Calculated properties

Compound	Space group	Functional	Remark	Heat of formation [eV/atom]	experiment
Mg3Y3AgCuZn	No. 174	SCAN	doubtful: it includes the strain energy of another functional's geometry	-0.35	-
SrGe2Se3	Immm	HSE	-	-0.78	-
CdInPS	No. 160	r²SCAN	-	-0.57	-
GaBNP	No. 12	r2SCAN+rVV10	-	-0.39	-
Hg4Zn2Se5Te	P3m1	r²SCAN	-	-0.37	-
Ca2ScTaO6	Fm-3m	MS-PBEl	-	-3.05	-
VHfSe3Te	Pm	rev-vdW-DF2	-	-0.86	-
TaMn2In	No. 123	PET-OMat-S (machine-learned potential)	-	0.01	-
LaIn3	No. 221	r²SCAN	-	-0.59	formation enthalpy -49.94 kcal/mol (AuCu3 type, 298 K, DTA)
Pb4CdSe3Te2	No. 166	GGA-PBEsol	-	-0.44	-
PtAu3Pd3Al	No. 15	BEEF-vdW	doubtful: it includes the strain energy of another functional's geometry	-0.24	-
PbHgSe2	P-3m1	SCAN	doubtful: it includes the strain energy of another functional's geometry	-0.25	-
WSn2S4Se2	C2/m	r2SCAN+rVV10	doubtful: it includes the strain energy of another functional's geometry	-0.43	-
MgSn3O4	No. 107	r²SCAN	doubtful: it includes the strain energy of another functional's geometry	-1.63	-
Cs4CrSe4	No. 121	MS2	doubtful: it includes the strain energy of another functional's geometry	-1.07	-
Sr3WS6	C2/m	vdW-DF3-opt2	doubtful: it includes the strain energy of another functional's geometry	-1.48	-
Rh2CuAl3	No. 123	RPA@r2SCAN	-	-0.81	-
KCN5O2	No. 14	MACE-MPA-0 (machine-learned potential)	doubtful: it relaxed to a cell whose proportions differ from the given one's by over 8%	-0.22	-
TaP	I41md	PET-OMat-S (machine-learned potential)	-	-0.92	-
Ba3Zn2Sn2Pb2	No. 8	BEEF-vdW	-	-0.49	-
GeH3F	No. 14	rev-vdW-DF2	-	-0.53	-
Ti2SiMoC4	C2/m	PET-OMat-S (machine-learned potential)	-	-0.21	-
Bi2LaAlO6	No. 123	HSE	doubtful: it includes the strain energy of another functional's geometry	-1.55	-
VIn4	No. 229	MACE-MPA-0 (machine-learned potential)	-	0.11	-